| Formula | Symmetry | Case | Theory | Result |
|---|---|---|---|---|
| AsCuSe | Pnma | (100) slab, d$_{slab}$ = 5.8 Å | r2SCAN meta-GGA | mean distance to the nearest neighbour 2.325 Å; distance between the film's outermost nuclei 4.069 Å; shortest distance between two atoms 2.317 Å |
| Ba$_2$GeO$_2$S$_2$ | P2$_1$/m | (010) slab, d$_{slab}$ = 15.3 Å | HSE06 hybrid DFT | mean distance to the nearest neighbour 2.132 Å; distance between the film's outermost nuclei 14.35 Å; shortest distance between two atoms 1.752 Å |
| AlNi$_2$Ti | Fm$\bar{3}$m | (110) slab, d$_{slab}$ = 8.2 Å | r2SCAN meta-GGA | mean distance to the nearest neighbour 2.454 Å; distance between the film's outermost nuclei 6.307 Å; shortest distance between two atoms 2.395 Å |
| Al$_4$Cu | R$\bar{3}$m | (11$\bar{2}$0) slab, d$_{slab}$ = 11.2 Å | r2SCAN meta-GGA | mean distance to the nearest neighbour 2.626 Å; distance between the film's outermost nuclei 9.834 Å; shortest distance between two atoms 2.439 Å |
| Cu$_8$In | I4/mmm | (100) slab, d$_{slab}$ = 7.8 Å | r2SCAN meta-GGA | mean distance to the nearest neighbour 2.451 Å; distance between the film's outermost nuclei 6.272 Å; shortest distance between two atoms 2.367 Å |
| Ta$_5$W$_4$Zn | P4/mmm | (101) slab, d$_{slab}$ = 12.7 Å | r2SCAN meta-GGA | mean distance to the nearest neighbour 2.709 Å; distance between the film's outermost nuclei 11.65 Å; shortest distance between two atoms 2.592 Å |
| AlIn$_2$N$_3$ | P$\bar{3}$m1 | (11$\bar{2}$0) slab, d$_{slab}$ = 7.9 Å | r2SCAN meta-GGA | mean distance to the nearest neighbour 2.114 Å; distance between the film's outermost nuclei 6.527 Å; shortest distance between two atoms 1.906 Å |
| Ag2SiSe3 | P21/c | (010) surface, 10.3 Å film | HSE06 hybrid DFT | mean distance to the nearest neighbour 2.364 Å; distance between the film's outermost nuclei 8.830 Å; shortest distance between two atoms 2.179 Å |
| Y3Cu4Zn2 | C2/m | (010) surface, 8.5 Å film | r2SCAN meta-GGA | mean distance to the nearest neighbour 2.590 Å; distance between the film's outermost nuclei 6.455 Å; shortest distance between two atoms 2.372 Å |
| In$_2$MgRh$_3$ | P$\bar{3}$m1 | (10$\bar{1}$0) slab, d$_{slab}$ = 3.9 Å | r2SCAN meta-GGA | mean distance to the nearest neighbour 2.646 Å; distance between the film's outermost nuclei 2.829 Å; shortest distance between two atoms 2.622 Å |
| CdO$_3$Sr$_2$ | P$\bar{3}$m1 | (10$\bar{1}$0) slab, d$_{slab}$ = 15.4 Å | HSE06 hybrid DFT | mean distance to the nearest neighbour 2.286 Å; distance between the film's outermost nuclei 14.18 Å; shortest distance between two atoms 2.136 Å |
| AlGaNSb | Cc | (010) slab, d$_{slab}$ = 7.5 Å | HSE06 hybrid DFT | mean distance to the nearest neighbour 2.062 Å; distance between the film's outermost nuclei 6.488 Å; shortest distance between two atoms 1.824 Å |
| 9R Li | R-3m | (0001) surface, 14.9 Å film | r2SCAN meta-GGA | mean distance to the nearest neighbour 3.031 Å; distance between the film's outermost nuclei 12.54 Å; shortest distance between two atoms 3.008 Å |
| AlCo$_6$Fe$_5$ | - | film with its surfaces parallel to the (001) planes, t$_{film}$ ≈ 12 Å, surface ∥ parent {110}_cubic, outermost Co → Ir | DFT (PBEsol) | mean distance to the nearest neighbour 2.424 Å; height between the outermost atoms 10.45 Å; distance from a replaced site to the nearest atom of the rest of the film 2.435 Å |
| As$_3$In$_6$P$_2$Sb | P2/m | (110) slab, d$_{slab}$ = 3.4 Å | DFT (PBEsol) | mean distance to the nearest neighbour 2.615 Å; distance between the film's outermost nuclei 4.551 Å; shortest distance between two atoms 2.490 Å |
| Ag$_2$Al$_3$ | R$\bar{3}$m | (10$\bar{1}$1) slab, d$_{slab}$ = 10.2 Å | r2SCAN meta-GGA | mean distance to the nearest neighbour 2.698 Å; distance between the film's outermost nuclei 9.293 Å; shortest distance between two atoms 2.650 Å |